At the r2SCAN meta-GGA level, vacancy-mediated migration of Cr in Ti2N (dititanium nitride) (space group P4_2/mnm, no. 136) (substitutional on the Ti site, paired with V_Ti) shows a local magnetic moment on Cr in the transition state of 2.25 Bohr magnetons, a V_rel (saddle point) of -4.7 Å3 and a shortest Cr–N separation in the transition-state geometry of 2.00 Å.
At the HSE06 hybrid DFT level, a silicon vacancy (V_Si) in the vicinity of the Si(001)-Si2N2O interface (5.0 Å deep on the Si side of interface 2, 4 Si bonds at the site) (remark: one site in one model; a nearby site is lower; a lower state of another sort isn't counted; its rebonding leaves an atom further out short of a bond; not converged with the cell's size; this method missed its lab check) shows a defect effective U parameter centered on charge state +1 of 0.02 eV and a defect effective U parameter centered on charge state 0 of 0.97 eV.
At the RPBE on rescaled PBEsol geometries level, the (112) surface of TiN (space group Fm-3m) (unreconstructed, vicinal to Ti-ended (111), second lowest-energy edge termination in PBEsol at midway chemical potentials, whose least coordinated atom is Ti with 3 neighbours, with 0.33 more N atoms per period than the crystal and its terraces would have) (remark: not checked against measurements) shows a work function Φ of 3.75 eV. Experimentally, TiN (Fm-3m) has a work function of 4.7 eV.
At the LC-ωPBE-D3(BJ)/SMD//B3LYP-D4 level, the reaction in water of the OH⁻ anion with the silicon nitride model compound SiF3-NHSiH3 to break the Si–N bond (with 1 more explicit water and 1 M etchant, adduct-forming associative path) (remark: this method missed its lab check; the change with temperature is unreliable; with so few waters the barrier may be far off; ωB97M-V's Si-N barriers are far below those from measured etch rates) shows a common logarithm of the transition-state theory (TST) rate per bond per second in 1 molar etchant at 80 °C of 2.2.
According to rev-vdW-DF2, CH3/C54-TiSi2(111) (Si termination, Cl precoverage 10.3 nm⁻²) (slab area 1.36 × 10⁻¹⁴ cm² per cell) (remark: the surface itself rearranges; the layer rearranges into a lower form than its reference; an adsorbed state may be short-lived; the layer has a lower arrangement that the search missed; may include a further rebuilding of the surface) has a net charge of the adsorbed species by Bader analysis of -0.58 e, an adsorption-induced work function shift Δφ of -0.17 eV and a highest-frequency harmonic mode of the adsorbate of 3064 cm-1.
At the r²SCAN molecular dynamics level, the recoil ejection of Al from the surface of AlN(10-10) with one OH on each top Al and one H on each top N (one trajectory with 24.74 eV imparted along the outward normal to Al lying 3.09 Å below the uppermost atom and held to the surface by 4 Al-N bonds, 0.93 nm² surface cell at 0 K) shows a force on Al at 4.11 fs (positive back toward the surface) of 6.23 eV/Å, a force on Al at 8.5 fs (positive back toward the surface) of 4.97 eV/Å, a force on Al at 12.38 fs (positive back toward the surface) of 4.72 eV/Å, a force on Al at 17.34 fs (positive back toward the surface) of 5.45 eV/Å, a force on Al at 22.76 fs (positive back toward the surface) of 4.76 eV/Å and a force on Al at 27.68 fs (positive back toward the surface) of 4.44 eV/Å.
According to HSE06 on r²SCAN geometries, an O atom (bonded to 1 In and 2 Ga; 2.60 Å from the defect) at interstitial H (charge +1; as a hydroxyl; nearest metals Ga at 2.4 Å, Ga at 2.6 Å, Ga at 2.9 Å, Ga at 2.9 Å and In at 3.1 Å) in indium gallium oxide (amorphous, 1 In per 5 Ga) (remark: such values missed their lab check; a learned potential made the glass; includes a lasting rearrangement of the glass; the sign means little, as η is near 1) has a ¹⁷O quadrupolar coupling constant C_Q of -5.61 MHz.
At the r2SCAN meta-GGA level, an O atom (bonded to 2 Ga and 1 Zn; 2.95 Å from the defect) at an O vacancy with one H 4.0 Å away (charge -1; as H on metal; the missing O was bonded to 1 Ga and 2 Zn; the metals nearest to the vacant site are Zn at 1.4 Å, Zn at 1.7 Å, Ga at 2.1 Å, Ga at 3.1 Å and Zn at 3.2 Å) in amorphous Ga-Zn oxide (Ga:Zn = 1:2) (remark: not checked against measurements; a learned potential made the glass; metals trap two of the electrons, and in HSE06 such forms are almost never as stable as charge +1; without the cell's charged background, about 0.2 eV higher per unit of positive charge; with the core hole its sign may differ) shows a ΔE_B(O 1s, initial state) with respect to the pristine-film O average of -0.21 eV and an O 1s binding energy shift in the initial-state approximation, relative to the same atom without the defect of -0.07 eV.
At the r²SCAN with semicore states level, an O atom (bonded to 3 In and 1 Ga at 1.98 to 2.28 Å) in amorphous In-Ga oxide (In:Ga = 3:1) (defect-free, quenched sample 5) (remark: such values missed their lab check; a learned potential made the glass; the sign means little, as η is near 1) shows a ¹⁷O quadrupolar coupling constant C_Q of -1.56 MHz.
At the r²SCAN with semicore states level, a Zn atom (bonded to 4 O at 1.88 to 2.05 Å) in amorphous In-Ga-Zn oxide (In:Ga:Zn = 4:1:1) (defect-free, quenched sample 7) (remark: such values missed their lab check; a learned potential made the glass) shows a ⁶⁷Zn C_Q of 21.8 MHz.
According to rev-vdW-DF2, (CH3)2NNH2 adsorbed on Rh(111) precovered with 9.9 CO per nm² (1.01 nm² cell) has a d(N_ads–Rh_surf), shortest of 2.12 Å, an intra-adsorbate C–N bond length of 1.48 Å and a r(N–N) within the adsorbate of 1.48 Å.
According to HSE06 hybrid DFT, the (Mn(Ga) + V(Ga)) complex in wurtzite gallium nitride (space group P6_3mc, no. 186) (charge 0, spin 5/2, about Cs symmetry, nucleus: N with 3 Ga at 1.92 to 1.93 Å, 3.86 Å from the atom with the most spin, mean of 2 alike) (remark: may be spin-contaminated) has a principal component of A(¹⁴N) with the smallest absolute value of -0.24 MHz, an intermediate-magnitude principal value of the ¹⁴N hyperfine tensor of -0.33 MHz, a largest-magnitude principal value of the ¹⁴N hyperfine tensor of 22.5 MHz and a core contribution to A_iso(¹⁴N) of -7.75 MHz.
According to r²SCAN on HSE06 geometries, S(O) in baddeleyite (zirconium dioxide) (charge -1, spin 1/2, on the O site with 3 Zr at a mean 2.09 Å, about C1 symmetry, nucleus: S with 4 Zr at 2.39 to 3.07 Å and 2 O at 2.69 to 2.72 Å, part of the defect, 2.42 Å from the atom with the most spin) (remark: the isotropic part lacks core polarization) has an isotropic ³³S hyperfine constant of -2.99 MHz and a ³³S axial hyperfine coupling constant b (where A∥ = a + 2b) of -0.12 MHz.
According to r²SCAN on r²SCAN+rVV10 geometries, an N atom (in C8H25N4Sn; bonded to 2 C and Sn; accepting an H bond from O) of reacted Sn(NMe2)4 (turned into C8H25N4Sn (with H from the slab, on Hf and O)) on OH-terminated m-HfO2(001) (7.6 bridging OH nm⁻²) (adsorption density 0.95 nm⁻²) (remark: other products may be lower) has a Bader atomic charge q(N) in the electronic ground state of -1.28 e, a N Bader charge (core-hole state, incl. hole charge) of -1.19 e and a screening electrons gained by the adsorbate with the core hole (Bader count, which overstates charge transfer) of 0.17.
At the G0W0@ωB97X-D3(BJ)//ωB97X-D3(BJ) level, gaseous ZnMe2(PMe3) (name: dimethyl(trimethylphosphine)zinc) shows a binding energy of occupied level 1, counted from the highest, with levels of like energy grouped of 8.4 eV.
At the transition-state theory with Eckart tunneling on r²SCAN-D4//ωB97X-D3(BJ) level, the gas-phase oxidative addition WCp2 + HF → WHCp2F (remark: the same calculation in ωB97M-V missed its lab check on rates; needs a change of spin, so may be far slower; may be far slower at low pressure; a path in another spin may be far faster; strong spin-orbit coupling is left out) shows a log10 of the high-pressure rate constant k_∞ (cm³ molecule⁻¹ s⁻¹) on the triplet potential energy surface at T = 100 °C of -18.3, a log10 of the high-pressure rate constant k_∞ (cm³ molecule⁻¹ s⁻¹) on the triplet potential energy surface at T = 200 °C of -17.1, a log10 of the high-pressure rate constant k_∞ (cm³ molecule⁻¹ s⁻¹) on the triplet potential energy surface at T = 300 °C of -16.3 and a log10 of the high-pressure rate constant k_∞ (cm³ molecule⁻¹ s⁻¹) on the triplet potential energy surface at T = 400 °C of -15.7.
At the B3LYP-D4/C-PCM level, the third transition state (TS3) on the pathway in which HF2⁻ attacks Ge(OH)3-OGe(OH)3 (a cluster representing GeO2) in water and cleaves its Ge–O bond (4 further explicit waters, etchant at 1 mol/L, associative path; at this point: Ge-O breaks) shows a r(Ge–O_leaving) of 2.564 Å and an imaginary frequency (absolute value) of 53 cm-1.
According to PBEsol on HSE06 geometries, interstitial Ti in diamond-cubic Ge (space group Fd-3m) (at the measured lattice, charge +2, spin 1, about C3v symmetry, nucleus: Ti with 10 Ge at 2.57 to 2.93 Å, part of the defect and with the most spin) has a N↑ − N↓ in the atom's Voronoi cell of 1.218 electrons.
According to r²SCAN molecular dynamics, the recoil ejection of GaBr from the surface of restructured form of amorphous InGaZnO4 with OH, subsequently with OH swapped for Br at 5.2/nm² (kick along the outward normal to the group GaBr as a whole with ligands that it shared with its neighbours, which has 4 Ga-O and 1 Br-In bonds to the surface and whose Ga lies 2.33 Å below the highest atom, 1.16 nm² cell at 0 K, one trajectory after a recoil of 16.91 eV, the departing fragment being the kicked atoms with any ligands that hung on them, less any that have broken away) (remark: a learned potential made the glass) has a restoring force acting on the outgoing fragment, t = 98.8 fs of 3.02 eV/Å, a restoring force acting on the outgoing fragment, t = 119.8 fs of 1.73 eV/Å, a restoring force acting on the outgoing fragment, t = 143.8 fs of 1.92 eV/Å, a restoring force acting on the outgoing fragment, t = 170.14 fs of 2.77 eV/Å, a restoring force acting on the outgoing fragment, t = 206.33 fs of -1.50 eV/Å and a restoring force acting on the outgoing fragment, t = 258.88 fs of -3.11 eV/Å.
At the PBEsol (partly with r²SCAN force constants) + T-matrix and Boltzmann transport level, Pt(i) in 3C-silicon carbide (+2 charge state, 1 × 10²⁰ defects per cm³, excluding phonon scattering by free carriers) (remark: the same calculation in r2SCAN missed its lab check on dopants that give free carriers; the defect's scattering is probably a little low; may not be converged in the phonon mesh; from a small supercell, whose images affect the defect strongly) shows a relative lowering of the 300 K lattice thermal conductivity of 75 % and an increase in inverse thermal conductivity at 300 K of 6.3 m K/kW.
At the HSE06 on r²SCAN geometries level, an O atom (bonded to 2 In and 2 Zn; 3.86 Å from the defect) at an O vacancy with one H 2.4 Å away (charge -1; as H on metal; the missing O was bonded to 1 In and 2 Zn; the metals nearest to the vacant site are Zn at 1.5 Å, Zn at 1.6 Å, In at 2.4 Å, Zn at 2.8 Å and Zn at 2.9 Å) in a-In–Ga–Zn–O with cation ratio In:Ga:Zn = 5:1:6 (remark: such values missed their lab check; a learned potential made the glass; it may ionize in a larger cell; metals trap two of the electrons, and in HSE06 such forms are almost never as stable as charge +1) shows a ¹⁷O quadrupolar coupling constant C_Q of 6.46 MHz.
At the HSE06 on r²SCAN geometries level, an O atom (bonded to 2 Ga and 2 Zn; 2.90 Å from the defect) at interstitial H (charge -1; as H on metal; nearest metals Zn at 1.6 Å, In at 2.2 Å, Zn at 2.6 Å, Ga at 2.7 Å and Ga at 3.1 Å) in a-In–Ga–Zn–O with cation ratio In:Ga:Zn = 1:3:6 (remark: such values missed their lab check; a learned potential made the glass; usually not the lowest form at this charge; includes a lasting rearrangement of the glass) shows a ¹⁷O quadrupolar coupling constant C_Q of 4.56 MHz.
According to r2SCAN meta-GGA, an In atom (bonded to 6 O; 2.82 Å from the defect) at interstitial H (charge -1; as a hydroxyl; nearest metals Ga at 2.3 Å, Ga at 2.4 Å, In at 2.8 Å, In at 2.8 Å and Zn at 2.9 Å) in a-In–Ga–Zn–O with cation ratio In:Ga:Zn = 1:1:2 (remark: not checked against measurements; a learned potential made the glass; it may ionize in a larger cell; metals trap two of the electrons, and in HSE06 such forms are almost never as stable as charge +1; includes a lasting rearrangement of the glass; without the cell's charged background, about 0.2 eV higher per unit of positive charge; with the core hole its sign may differ) has a ΔE_B(In 1s, initial state) with respect to the pristine-film In average of -0.07 eV and an In 1s binding energy shift in the initial-state approximation, relative to the same atom without the defect of 0.06 eV.
According to harmonic transition-state theory on optB88-vdW//rev-vdW-DF2, the step in which adsorbed cyclo[CH2CH2CH2CH2CH] gives up H to the Al/Cu-terminated η2-CuAl(001) surface (axes b < c < a), leaving cyclo[CH2CH2CH2CHCH]* (remark: the same calculation in rev-vdW-DF2 missed its lab check on barriers) has a log10 k_fwd (s⁻¹) at 200 °C of 2.4, a log10 k_fwd (s⁻¹) at 300 °C of 4.3, a log10 k_fwd (s⁻¹) at 400 °C of 5.6 and a lg(k_rev/s⁻¹) at 300 °C, site-normalised, unit coverages of 4.0.
At the rev-vdW-DF2 level, cyclo[C(CH3)(NCH3)N(CH3)Si]* on Co(0001) shows a d(N_ads–Co_surf), shortest of 1.96 Å, a d(C_ads–Co_surf), shortest of 2.07 Å, a d(Si_ads–Co_surf), shortest of 2.19 Å, a d_max(C-N) within the adsorbate of 1.48 Å, a r(C–C) within the adsorbate of 1.53 Å and an intra-adsorbate C–Si bond length of 2.35 Å.
According to harmonic transition-state theory on RPBE//rev-vdW-DF2, the reaction CNH2* → NH2* + C* on Sc/Si-terminated ScSi(010) (axes c < a < b) has a log10 k_fwd (s⁻¹) at 200 °C of 6.4, a log10 k_fwd (s⁻¹) at 300 °C of 7.7, a log10 k_fwd (s⁻¹) at 400 °C of 8.6 and a lg(k_rev/s⁻¹) at 300 °C, site-normalised, unit coverages of -0.3.
According to DFT-LDA, Y-alloyed layered hexagonal AlN (buckling fixed at zero) with an overall Y cation fraction of 16.7% and doped and undoped layers alternating along the c axis (relaxed lattice, Al40Y8N48 simulation cell) (remark: not checked against measurements) has an energy difference from the wurtzite phase, E − E_wurtzite of 216.8 meV per formula unit.
According to RPBE on rescaled PBEsol geometries, the tungsten impurity atom on the (111) facet of Ir (iridium) (space group Fm-3m, no. 225) (W adatom attached to the close-packed B-type step (triangular microfacet) of unreconstructed vicinal (332), terrace width 12.5 Å, one W per 8.1 Å of step) has a μ(W) of 0.0 Bohr magnetons.
At the PBEsol ΔSCF on r²SCAN+rVV10 geometries level, a C atom (in a molecule with no bond to the surface; bonded to 3 H and O; C-O 1.41 Å) of intact adsorbed Hf(OMe)4 on α-cristobalite SiO2(101) with 2.4 OSiMe3 and 2.4 OH per nm² (coverage 0.61 per nm²) (remark: its lab check passed, but had no case like this; one of several forms of this termination) shows a binding energy E_b of the carbon 1s level with respect to the vacuum level of the surface without adsorbates (calibrated to one measured line) of 290.51 eV.
At the HSE06//r²SCAN+rVV10 level, the removal of one surface atom as GaBr3(g) on GaAs(110) (initially clean) + 8.9 HBr(ads) per nm² (periodic surface cell, 1.35 nm² in area) (remark: not checked against measurements; a rebuilt layer, which a real surface needn't reach; an upper bound) shows a removal energy of the most easily removed site found, with surface species providing any ligands of 0.41 eV.
According to RPBE//r²SCAN+rVV10, the reaction AsH2* + H* → AsH* + H2(g) (elimination from an adsorbed fragment; the group's H leaves with the other site's H, and its As atom bonds to that site) at two neighbouring atoms of a step's edge (Si-AsH2 and Si-H) on otherwise H-passivated Si(001)-2×1 surface with non-rebonded SB steps (slab model with a 4.73 nm² lateral cell) (remark: not checked against measurements) has a forward activation energy, maximum minimum-to-transition-state rise of 1.93 eV.
According to r²SCAN on r²SCAN+rVV10 geometries, a free-standing (010) film of 6 cation layers cut from polar orthorhombic (Pca21) HfO2 (polar axis c, 2×1 cell, bare, doped with 2 La for Hf and 1 O vacancy per 53 Å² cell, dopants in the middle layers) (remark: not checked against measurements; includes the doped film's leaving its phase) has a dopant solution energy (source: hexagonal La2O3, sink: monoclinic HfO2) of -0.446 eV per La.